We ran HSE06 on the point defect Co_Si (site 5 of 13) in Sn3Si13 in Cm (1/26 substitution) and found that its theoretical energy separation between the highest filled and lowest empty states is 0.000 eV.

We ran HSE06+D3(BJ) on Nb substituting for Bi (site 1 of 3) in nevskite (BiSe) in P-3m1 (1 in 18) (remark: doubtful: the moment doesn't fit the electron count, so bands are partly filled on this k-mesh) and found that its theoretical energy separation between the highest filled and lowest empty states is 0.000 eV, its cell spin magnetic moment is 1.5 μ_B and its largest atomic spin magnetic moment is 1.384 μ_B.